formula & symmetry & case & theory & result \\
\hline
La-Be-Ga compound LaBeGa & P$\bar{6}$m2 & - & r²SCAN & average volume per atom 21.8 Å³ per atom \\
MnSnO$_{4}$ (manganese tin oxide) & Pbcn & - & the learned potential PET-OMATPES, at its own relaxed structure and not DFT's & E$_{f}$ (MLIP energies, MLIP-relaxed geometries) -1.933 eV atom⁻¹; formation energy with respect to competing phases, with relaxations and energies from the same ML interatomic potential -10 meV/atom \\
ScHfNSe$_{2}$ & R$\bar{3}$m & spin polarization neglected & r2SCAN+rVV10 & average volume per atom 19.1 Å³ per atom \\
Cu$_{2}$ZnGe$_{2}$ (copper zinc germanide) & P$\bar{3}$m1 & - & r²SCAN & average volume per atom 16.2 Å³ per atom \\
ordered Sn$_{0.8}$Si$_{0.2}$ & P$\bar{3}$ & - & r²SCAN & enthalpy of formation 0.07 eV atom⁻¹ \\
MnSb$_{2}$Se$_{5}$ & P2$_{1}$/c & - & r2SCAN+rVV10 & enthalpy of formation -0.41 eV atom⁻¹ \\
dicalcium silicate (Ca$_{2}$SiO$_{4}$) & Cm & - & r²SCAN & calculated energy gap 4.95 eV \\
Y-Nb-Fe compound YNb$_{3}$Fe$_{8}$ & P3m1 & - & r²SCAN & enthalpy of formation 0.02 eV atom⁻¹ \\
Zn3(PO4)2 & P-1 & - & r²SCAN & bulk modulus B 89 GPa \\
TiSbO$_{2}$ & C2/c & spin polarization neglected & r2SCAN+U+rVV10 & enthalpy of formation -2.43 eV atom⁻¹ \\
Mo$_{2}$(BO$_{3}$)F$_{3}$ & R32 & - & r²SCAN & crystal density 5.05 g/cm3; energy above the convex hull of competing phases 41 meV/atom; cohesive energy 5.53 eV atom⁻¹ \\
Pd2CuHg & P4/mmm & (102) surface & r²SCAN & surface energy 1.23 J m-2 \\
RhVOF$_{4}$ & P$\bar{1}$ & - & r2SCAN+U & magnetization M 0.00 Bohr magnetons per atom \\
NaCa$_{2}$Se (sodium calcium selenide) & P4/nmm & - & r²SCAN & shear modulus of elasticity 15 GPa; elastic modulus (E) 35 GPa \\
Zn2SnGeP4 & I-4 & - & r²SCAN & crystal density 4.36 g/cm3; energy above the convex hull of competing phases 7 meV/atom; cohesive energy 3.23 eV atom⁻¹ \\
VMoS$_{4}$F & P$\bar{1}$ & - & r2SCAN+rVV10 & calculated smallest direct gap 0.43 eV \\